First-principles data

zirconium titanium nitride Zr₅TiN₆ (P3̄m1), Sn_Ti, 1 of 4 replaced by r2SCAN => a-axis length 3.224 angstrom, unit-cell edge length c 15.71 angstrom, avg. dopant–NN distance (6 neighbors) 2.218 angstrom, relative change in volume per atom 1.256 %